[PET-OMAD-S (machine-learned potential)] InGaPSb (100) (space group Pmm2), 18.9 Å thick: surface energy γ = 0.40 J/m²
[vdW-DF2] CaAgGe2 (space group P21/m), (010) surface, 6.4 Å film (remark: doubtful: it includes the strain energy of another functional's geometry): surface energy γ = 0.53 J/m²
[HISS] RhPdAs (space group P4/nmm), (100) surface, 7.7 Å film (remark: doubtful: it includes the strain energy of another functional's geometry): surface energy γ = 1.45 J/m²
[MACE-MPA-0 (machine-learned potential)] CdCo2F6 (10-10) (space group P-31m), 9.0 Å thick: surface energy γ = 0.62 J/m²
[HSE06] Pd8Al2Sb (100) (space group C2/m), 6.6 Å thick (remark: doubtful: it includes the strain energy of another functional's geometry): surface energy γ = 1.65 J/m²
[HSE06] ScGaO3 (001) (space group C2/c), 10.6 Å thick: surface energy γ = 1.36 J/m²
[r2SCAN+rVV10] Mg2GeSiO6 (010) (space group P21/c), 7.6 Å thick: surface energy γ = 1.83 J/m²
[r²SCAN] Ni2GaP (001) (space group P21/c), 7.8 Å thick: surface energy γ = 1.84 J/m²
[BEEF-vdW] Ag5Se4 (001) (space group I4/m), 8.6 Å thick (remark: doubtful: it includes the strain energy of another functional's geometry): surface energy γ = 0.14 J/m²
[r²SCAN] RbCa2Cl5 (space group Immm), (100) surface, 6.3 Å film: surface energy γ = 0.35 J/m²
[PET-OMAD-S (machine-learned potential)] SnBr2 (space group P63/m), (10-10) surface, 14.3 Å film: surface energy γ = 0.06 J/m²
[PET-OMat-S (machine-learned potential)] Sc2Pd3Sn2 (11-20) (space group R3m), 4.5 Å thick: surface energy γ = 1.04 J/m²
[HSE06] Ti2FePt (110) (space group P4/mmm), 10.1 Å thick (remark: doubtful: it includes the strain energy of another functional's geometry): surface energy γ = 2.36 J/m²
[r²SCAN] Nb4W3Mo4 (space group C2/m), (110) surface, 8.9 Å film: surface energy γ = 3.06 J/m²
[PBEsol] Mg2CdSe2Te (space group Cmc21), (100) surface, 6.5 Å film: surface energy γ = 0.45 J/m²
[r2SCAN+SOC] YAlSi2 (10-11) (space group P-3m1), 6.7 Å thick (remark: doubtful: it includes the strain energy of another functional's geometry): surface energy γ = 1.45 J/m²